HfWPtS6 (space group P3m1, No. 156)
functional: HSE06
remark: doubtful: it includes the strain energy of another functional's geometry
E_f: -0.83 eV atom⁻¹

Ca2MgIn3Zn4 (space group C222)
functional: r2SCAN+rVV10
remark: doubtful: it includes the strain energy of another functional's geometry
E_f: -0.31 eV atom⁻¹

ScAgGa (space group Imm2, No. 44)
functional: r2SCAN+SOC
E_f: -0.49 eV atom⁻¹

ordered CsAl0.5Ga0.5F4 (space group I4/mmm, No. 139)
functional: LDA
remark: doubtful: it includes the strain energy of another functional's geometry
E_f: -3.34 eV atom⁻¹

RhCu (space group P4/nmm, No. 129)
functional: r²SCAN
E_f: 0.03 eV atom⁻¹

InAl3N3As (space group P3m1, No. 156)
functional: r²SCAN
E_f: -0.68 eV atom⁻¹

Cs2Ag2TiTe4 (space group C222, No. 21)
functional: HSE06
remark: doubtful: it includes the strain energy of another functional's geometry
E_f: -0.88 eV atom⁻¹

TiPdAl (space group P63/mmc, No. 194)
functional: LAK
E_f: -0.59 eV atom⁻¹

Y2FeZnC (space group P4/mmm, No. 123)
functional: PET-OMat-S (machine-learned potential)
E_f: -0.38 eV atom⁻¹

Zr6AgP2 (space group P-62m, No. 189)
functional: r²SCAN
E_f: -0.70 eV atom⁻¹

MgPt2Si2 (space group C2/m, No. 12)
functional: MACE-MPA-0 (machine-learned potential)
E_f: -0.70 eV atom⁻¹

Lu2ZrN2 (space group R-3m)
functional: optB88-vdW
E_f: -1.64 eV atom⁻¹

CaMg5As4 (space group P-3m1, No. 164)
functional: LDA
E_f: -0.81 eV atom⁻¹

CaZn2GaAl (space group Imm2)
functional: WC
remark: doubtful: it includes the strain energy of another functional's geometry
E_f: -0.35 eV atom⁻¹

Al4N2PAs (space group R3m, No. 160)
functional: r²SCAN
E_f: -0.72 eV atom⁻¹

Ag3Pt4Zn (space group I4/mmm)
functional: LDA
remark: doubtful: it includes the strain energy of another functional's geometry
E_f: -0.07 eV atom⁻¹